Simulation summary

* a-InGaZnO4, In atom (bonded to 6 O; 3.33 Å from the defect) at interstitial H (charge +1; as a hydroxyl; nearest metals In at 2.6 Å, In at 2.6 Å, In at 2.8 Å, Ga at 3.3 Å and In at 3.3 Å): HSE06 on r2SCAN geometries (remark: such values missed their lab check, which had only other elements; a learned potential made the glass) C_Q(¹¹⁵In) -216 MHz